Simulation summary

karrooite (magnesium dititanate) (Cmcm) / evGW0 from r²SCAN / Eg^dir (evGW₀) 5.46 eV [measured: band gap 3.4 eV (pseudobrookite)]